{"formula": "CdGaPS", "sg": "R3m, rhombohedral", "xc": "r2SCAN + spin-orbit coupling", "spin-orbit-induced spin splitting in the valence band [meV]": 0.00, "magnitude of the conduction-band spin splitting [meV]": 0.00}
{"formula": "Ac2SnI2", "sg": "R-3m, rhombohedral", "xc": "r2SCAN + spin-orbit coupling", "spin-orbit-induced spin splitting in the valence band [meV]": 0.00, "valence-band spin-splitting constant [eV Å]": 0.00, "magnitude of the conduction-band spin splitting [meV]": 0.00, "spin-splitting parameter α of the conduction band [eV Å]": 0.00}
{"formula": "Tl3Ca2Cl7", "sg": "Cmmm, orthorhombic", "xc": "r2SCAN + spin-orbit coupling", "spin-orbit-induced spin splitting in the valence band [meV]": 0.00, "valence-band spin-splitting constant [eV Å]": 0.00, "magnitude of the conduction-band spin splitting [meV]": 0.00, "spin-splitting parameter α of the conduction band [eV Å]": 0.00}
{"formula": "Ca3Ta4O12F2", "sg": "R-3m, rhombohedral", "xc": "r2SCAN + spin-orbit coupling", "spin-orbit-induced spin splitting in the valence band [meV]": 0.00, "valence-band spin-splitting constant [eV Å]": 0.00, "magnitude of the conduction-band spin splitting [meV]": 0.00, "spin-splitting parameter α of the conduction band [eV Å]": 0.00}
{"formula": "C20H10Cl2N2", "sg": "C2/c", "xc": "r2SCAN + spin-orbit coupling", "spin-orbit-induced spin splitting in the valence band [meV]": 0.00, "valence-band spin-splitting constant [eV Å]": 0.00, "magnitude of the conduction-band spin splitting [meV]": 0.00, "spin-splitting parameter α of the conduction band [eV Å]": 0.00}
{"formula": "Tl2ZnBr3Cl", "sg": "P21/m", "xc": "r2SCAN + spin-orbit coupling", "spin-orbit-induced spin splitting in the valence band [meV]": 0.00, "valence-band spin-splitting constant [eV Å]": 0.00, "magnitude of the conduction-band spin splitting [meV]": 0.00, "spin-splitting parameter α of the conduction band [eV Å]": 0.00}
{"formula": "K2UO2(C2O4)(SO4)·3H2O", "sg": "P-1", "xc": "r2SCAN + spin-orbit coupling", "spin-orbit-induced spin splitting in the valence band [meV]": 0.00, "valence-band spin-splitting constant [eV Å]": 0.00, "magnitude of the conduction-band spin splitting [meV]": 0.00, "spin-splitting parameter α of the conduction band [eV Å]": 0.00}
{"formula": "BaCaHgP2", "sg": "Cmc2_1, orthorhombic", "xc": "r2SCAN + spin-orbit coupling", "spin-orbit-induced spin splitting in the valence band [meV]": 0.00, "valence-band spin-splitting constant [eV Å]": 0.27, "magnitude of the conduction-band spin splitting [meV]": 0.00}
{"formula": "C16H15NO8", "sg": "P-1, triclinic", "xc": "r2SCAN + spin-orbit coupling", "spin-orbit-induced spin splitting in the valence band [meV]": 0.00, "valence-band spin-splitting constant [eV Å]": 0.00, "magnitude of the conduction-band spin splitting [meV]": 0.00, "spin-splitting parameter α of the conduction band [eV Å]": 0.00}
{"formula": "CsAgHfSe3", "sg": "P2_1/m, monoclinic", "xc": "r2SCAN + spin-orbit coupling", "spin-orbit-induced spin splitting in the valence band [meV]": 0.00, "valence-band spin-splitting constant [eV Å]": 0.00, "magnitude of the conduction-band spin splitting [meV]": 0.00, "spin-splitting parameter α of the conduction band [eV Å]": 0.00}
{"formula": "Ba4CePd3O12", "sg": "C2/m, monoclinic", "xc": "r2SCAN + spin-orbit coupling", "spin-orbit-induced spin splitting in the valence band [meV]": 0.00, "valence-band spin-splitting constant [eV Å]": 0.00, "magnitude of the conduction-band spin splitting [meV]": 0.00, "spin-splitting parameter α of the conduction band [eV Å]": 0.00}
{"formula": "Na2Rh2ZrO6", "sg": "C2/m", "xc": "r2SCAN + spin-orbit coupling", "spin-orbit-induced spin splitting in the valence band [meV]": 0.00, "valence-band spin-splitting constant [eV Å]": 0.00, "magnitude of the conduction-band spin splitting [meV]": 0.00, "spin-splitting parameter α of the conduction band [eV Å]": 0.00}
{"formula": "BiHfTaO6", "sg": "P-31c, trigonal", "xc": "r2SCAN + spin-orbit coupling", "spin-orbit-induced spin splitting in the valence band [meV]": 0.00, "valence-band spin-splitting constant [eV Å]": 0.00, "magnitude of the conduction-band spin splitting [meV]": 0.00, "spin-splitting parameter α of the conduction band [eV Å]": 0.00}
{"formula": "Cs3PaCl8", "sg": "I-42m, tetragonal", "xc": "r2SCAN + spin-orbit coupling", "spin-orbit-induced spin splitting in the valence band [meV]": 40, "valence-band spin-splitting constant [eV Å]": 0.14, "magnitude of the conduction-band spin splitting [meV]": 13}
{"formula": "Ba7In2Se6F8", "sg": "C2/m, monoclinic", "xc": "r2SCAN + spin-orbit coupling", "spin-orbit-induced spin splitting in the valence band [meV]": 0.00, "valence-band spin-splitting constant [eV Å]": 0.00, "magnitude of the conduction-band spin splitting [meV]": 0.00, "spin-splitting parameter α of the conduction band [eV Å]": 0.00}
{"formula": "CdPdF4", "sg": "I4/mcm", "xc": "r2SCAN + spin-orbit coupling", "spin-orbit-induced spin splitting in the valence band [meV]": 0.00, "valence-band spin-splitting constant [eV Å]": 0.00, "magnitude of the conduction-band spin splitting [meV]": 0.00, "spin-splitting parameter α of the conduction band [eV Å]": 0.00}